DFT results

formula	theory	smallest bond length between C of the adsorbate and Rh of the surface [angstrom]	maximum C-C bond length within the adsorbate [angstrom]	length of the C–H bond in the adsorbed state [angstrom]
cyclo-CCCCHCHCH_ads at the Rh(100) surface	rev-vdW-DF2	1.97	1.43	1.09